Calculations on B_i in a supercell of a-HfO2 between TiN(001) electrode slabs with an added 5.2 O per nm² (separation of 2.4 Å from the electrode's top atomic plane facing interface 1, areal concentration 8.6×10¹³ cm⁻²) with LAK (remark: one site in one model; includes a wider rearrangement of the stack; another form of the defect shifts it differently; only its sign was checked against measurements) yield a Δφ_bn (positive if EWF rises) of -0.04 eV.